Q: What does r²SCAN+rVV10 give for ordered NpOI₀.₅Br₀.₅ (space group P4mm)?
A: The energy above the convex hull is 0.0 meV per atom, the cohesive energy is 5.90 eV per atom, the ρ_calc is 8.70 g/cm³ and the spin-orbit-corrected formation energy per atom is -2.743 eV per atom.